DFT results

1. LaYIr<sub>2</sub>B<sub>2</sub>N<sub>2</sub> (No. 99): DFT (r2SCAN) density of electronic states g(E) within roughly 0.2 eV on either side of the Fermi level 0.203 states/eV per atom
2. Cu<sub>2</sub>O (No. 224), +1.5% shear strain between [110] and [001]: DD-r²SCANH calculated energy gap 1.8 eV; vs experiment: unstrained Cu2O (cuprite, Pn-3m): band gap = 2.1 eV